DFT results

- orthorhombic YRu2SiC in Cmcm: DFT-r2SCAN formation energy -0.7 eV/atom
- orthorhombic La3Hf2O4N3 in Imm2: DFT-r2SCAN formation energy -2.8 eV/atom
- monoclinic Tl3(HSeO4)(SeO4) in Cm: DFT-r2SCAN formation energy -0.9 eV/atom
- tetragonal Sr2RhPd3Bi4 in P-4m2: r²SCAN+rVV10 formation energy -0.6 eV/atom
- tetragonal CaMg6MnO8 in P4/mmm: r²SCAN+U formation energy -2.9 eV/atom
- monoclinic CaPtSi in P21/c: DFT-r2SCAN formation energy -1.0 eV/atom
- YPTeSe3 in P-1: r²SCAN+rVV10 formation energy -0.9 eV/atom
- tetragonal LiRu2B2 in P4/mbm: DFT-r2SCAN formation energy -0.4 eV/atom
- LiPuAs2 in Pm: DFT-r2SCAN formation energy -1.0 eV/atom
- Rb4MgCdPb2 in C2/m: DFT-r2SCAN formation energy -0.2 eV/atom
- orthorhombic ordered BaTe0.25S0.75 in Cmmm: r²SCAN+rVV10 formation energy -2.3 eV/atom
- tetragonal NaAcOBr2 in P4/nmm: r²SCAN+rVV10 formation energy -2.7 eV/atom
- tetragonal MgNiSi in I4/mmm: DFT-r2SCAN formation energy -0.4 eV/atom
- rhombohedral Sr2GeI6 in R-3m: r²SCAN+rVV10 formation energy -1.4 eV/atom
- monoclinic CuMn(PO4)2 in P21/m: r²SCAN+U formation energy -2.0 eV/atom
- tetragonal SrInSn2 in P4/mmm: DFT-r2SCAN formation energy -0.3 eV/atom
- orthorhombic Rh2AgZn3 in Cmmm: DFT-r2SCAN formation energy -0.4 eV/atom
- monoclinic Y8RuGa2 in C2/m: DFT-r2SCAN formation energy -0.3 eV/atom
- orthorhombic Y6NiRu5 in Cmmm: DFT-r2SCAN formation energy -0.3 eV/atom
- trigonal In2Sb in P-3m1: r²SCAN+rVV10 formation energy -0.1 eV/atom
- triclinic MgB3O3(OH)5·5H2O in P-1: r²SCAN+rVV10 formation energy -1.6 eV/atom
- YMo2Ga4 in I4/mmm: DFT-r2SCAN formation energy -0.4 eV/atom
- monoclinic ordered BaTe0.5Se2.5 in Cm: r²SCAN+rVV10 formation energy -1.2 eV/atom
- trigonal HfTiSnC in P-3m1: DFT-r2SCAN formation energy -0.8 eV/atom